Computed values

rhombohedral AgNCO in R-3, rhombohedral, Fe(Ag), 1 in 6
functional: RS-DDH
calculated widest gap near the Fermi level: 3.449 eV
calculated gap between filled and empty levels: 3.449 eV
net spin moment of the cell: 3 μB
largest spin moment on one atom: 2.921 μB

monoclinic In4GaAl3Sb8 in Cm, monoclinic, Ge(Al) (site 3 of 3), 11.1% Ge
functional: HSE06
calculated widest gap near the Fermi level: 0.625 eV
calculated gap between filled and empty levels: 0.000 eV